crystal	space group	system	method	calculated largest spacing between adjacent energy levels near the Fermi level [eV]	calculated HOMO-LUMO gap [eV]
ordered PtS$_{0.75}$Se$_{1.25}$	-	Sb atom occupying a Pt lattice site ($\mathrm{Sb_{Pt}}$) (site 3 of 4) in a sheet, 1 in 12	DFT (r2SCAN)	1.412	0.000
ordered Sn$_{0.25}$Si$_{0.25}$Ge$_{0.5}$	Pmc2$_{1}$	neutral antisite Si on the Sn sublattice ($\mathrm{Si_{Sn}}$) (site 2 of 2), 32-atom cell	hybrid DFT (HSE06)	0.489	0.489